Computed values

Formula; Symmetry; Method; Result
GaYN₂; P3m1; PET-OMAD-S (machine-learned potential); "elastic stiffness constant C44 9.56 GPa; Hill-averaged Poisson ratio 0.412; aggregate compressional wave velocity VP 5.468 km/s; polycrystalline transverse sound velocity 2.111 km/s; Debye temperature (elastic) 291.7 K"
NbIrSi; Pnma; GGA-PBE; DOS within ~0.4 eV of EF 0.390 states/eV per atom